We ran r²SCAN on a substitutional O impurity at the F site (O<sub>F</sub>) in potassium iron trifluoride (KFeF<sub>3</sub>) in Pm-3m (4.17% O substitution) and found that its density of states within about 0.4 eV of the Fermi energy is 0.236 states/eV per atom, its spin polarization around the Fermi energy is -100 %, its total magnetization of the cell is 33 μB and its maximum atom-resolved spin moment is 3.680 μB.
We ran PBEsol on a substitutional Pt impurity at the Ir site (Pt<sub>Ir</sub>) (site 1 of 4) in Sc<sub>2</sub>HfIr<sub>9</sub> in P4/mmm (1 out of 18) and found that its density of states within about 0.4 eV of the Fermi energy is 0.869 states/eV per atom.
When ZrPdBi in Pmma is calculated with vdW-DF2, the density of states within about 0.4 eV of the Fermi energy is 0.796 states/eV per atom.
When a neutral interstitial B atom (B<sub>i</sub>) in Ti<sub>11</sub>Sb<sub>5</sub> in C2 (periodic cell with 32 atoms) is calculated with r²SCAN, the density of states within about 0.4 eV of the Fermi energy is 0.883 states/eV per atom.
We ran OFR2 on a substitutional Bi impurity at the Se site (Bi<sub>Se</sub>) (site 9 of 9) in Ta<sub>4</sub>MoSSe<sub>9</sub> in Cm (1 out of 27) and found that its density of states within about 0.4 eV of the Fermi energy is 0.658 states/eV per atom.
We ran TM on Ir substituting for Fe in Fe in Fm-3m (1 in 27) and found that its density of states within about 0.4 eV of the Fermi energy is 1.267 states/eV per atom, its spin polarization around the Fermi energy is 11.52 % and its maximum atom-resolved spin moment is 1.154 μB.
When neutral interstitial Al (Al<sub>i</sub>) in Pd<sub>5</sub>Al<sub>3</sub> in P6<sub>3</sub>/mcm (periodic cell with 32 atoms) is calculated with PBEsol (remark: doubtful: the average over energy may be far from the value at the Fermi level itself, and can even change the other way), the density of states within about 0.4 eV of the Fermi energy is 0.293 states/eV per atom.
When As substituting for Cr in Cr3Si in Pm-3n (1 in 24) is calculated with BEEF-vdW, the density of states within about 0.4 eV of the Fermi energy is 0.746 states/eV per atom.
When a neutral La vacancy in LaCu2Al3 in P6/mmm (72-atom cell) is calculated with r2SCAN+SOC, the density of states within about 0.4 eV of the Fermi energy is 0.298 states/eV per atom.
We ran HSE06 on a neutral interstitial O atom (O<sub>i</sub>) in MgPt<sub>5</sub>Ag<sub>2</sub> in C2/m (periodic cell with 32 atoms) and found that its density of states within about 0.4 eV of the Fermi energy is 0.466 states/eV per atom.
When a neutral Pt-on-Rh antisite (Pt<sub>Rh</sub>) in Rh<sub>2</sub>PtSn in P4/mmm (periodic cell with 32 atoms) is calculated with PBEsol, the density of states within about 0.4 eV of the Fermi energy is 0.814 states/eV per atom.
When a neutral Zr monovacancy (V<sub>Zr</sub>) (site 4 of 4) in Hf<sub>2</sub>Zr<sub>4</sub>TiN<sub>7</sub> in Cm (periodic cell with 42 atoms) is calculated with r²SCAN, the density of states within about 0.4 eV of the Fermi energy is 0.309 states/eV per atom.
When MgCd<sub>3</sub>Cu<sub>6</sub>Si<sub>2</sub> in P3m1 is calculated with PBEsol (remark: doubtful), the density of states within about 0.4 eV of the Fermi energy is 0.217 states/eV per atom.
We ran PBEsol on a neutral interstitial O atom (O<sub>i</sub>) in BaNbAs in P4/nmm (periodic cell with 24 atoms) and found that its density of states within about 0.4 eV of the Fermi energy is 0.446 states/eV per atom.
When a neutral Ir monovacancy (V<sub>Ir</sub>) in SrMg<sub>2</sub>Ir<sub>4</sub>Si<sub>4</sub> in I-42m (periodic cell with 33 atoms) is calculated with rev-vdW-DF2, the density of states within about 0.4 eV of the Fermi energy is 0.334 states/eV per atom.
When CaNi<sub>2</sub>Zn<sub>3</sub> in P6/mmm is calculated with OFR2, the density of states within about 0.4 eV of the Fermi energy is 0.490 states/eV per atom.